DFT results

Formula & Space group & Case & Theory & Electron work function [eV] \\
\hline
Tl$_{4}$Sc$_{10}$O$_{3}$ & I4/mmm & (001) surface plane & DFT-r2SCAN & 3.43 \\
Heusler Ni$_{2}$LiGe & - & (331) surface plane, spin-paired calculation & DFT-r2SCAN & 3.78 \\
Sc4Pd2In5 & P2/m & (10-2) surface & DFT-r2SCAN & 4.28 \\
GaLaTe$_{2}$ & Cmcm & (111) surface plane & r2SCAN+rVV10 & 3.33 \\
V5Te8 & C2/m & (11-1) surface & DFT-r2SCAN & 5.07 \\
Nb$_{2}$Si & I4/mcm & (312) surface plane & DFT-r2SCAN & 4.07 \\
BiAgPd$_{3}$ & P2$_{1}$/m & (11$\bar{3}$) surface plane & r2SCAN+rVV10 & 4.61 \\
Tb3Au3Ga8 & Immm & (112) surface & DFT-r2SCAN & 3.95 \\
Sn$_{2}$GaPd$_{8}$ & P4/mmm & (101) surface plane & DFT-r2SCAN & 4.47 \\
Ga$_{2}$Ag$_{4}$La & Cmmm & (130) surface plane & DFT-r2SCAN & 3.88 \\
Sr2Ga & C2/m & (001) surface & r2SCAN+rVV10 & 2.56 \\
Sn5SbTe4 & R-3m & (10-14) surface & r2SCAN+rVV10 & 4.44 \\